Simulation summary

ZrTiPSe<sub>2</sub> (P2/m, no. 10) by r²SCAN+D3(BJ) -> Ti–neighbour distance averaged over the 6 closest atoms 2.558 Å, Zr–neighbour distance averaged over the 6 closest atoms 2.626 Å